{"compound": "Y-doped CaTiO3 perovskite with 1 Y on Ti sites and 1 interstitial hydrogen per 8 f.u.", "system": "stress-free P1 cell, most stable ordering found, pseudocubic frame with a ≤ b ≤ c, single-domain state at 0 K, strain held fixed", "method": "PBEsol", "remark": "the same calculation in r2SCAN+rVV10 missed its lab check; seems to include a switch that may be irreversible; the cell is polar, so this may be a frozen ferroelectric's response; r2SCAN+rVV10 overestimates undoped CaTiO3's permittivity", "b-axis relative permittivity between −1 and +1 MV/cm": 144, "induced polarisation along the b axis at 1 MV/cm, in the stiffer sense [μC/cm2]": 6.55, "energy storage density at 1 MV/cm along b, in the stiffer direction [J/cm³]": 2.92, "field-induced polarization at 1 MV/cm along b in the softer sense [μC/cm2]": 18.84, "b-axis energy storage density (ESD) at 1 MV/cm in the softer sense [J/cm³]": 3.55}